First-principles data

compound, system, functional, remark, net Mo gain per ALD cycle at a substrate temperature of 100 °C [atoms/nm²]
thermal ALD cycle MoO2Cl2 / purge / B2H6 / purge for Mo on Mo(321), "doses: 10 Pa for 2 s then 100 Pa for 10 s, with 5 s purges", a mean-field microkinetic model on optB88-vdW//rev-vdW-DF2 (worse than guessing on published processes), "this model missed its lab check; every site acts as a step edge in the model; saturation is unsure, as dense layers rebuild the surface; no growth of Mo, with solid B6O favoured; that may be false, as this functional puts deposition too far uphill", 0.00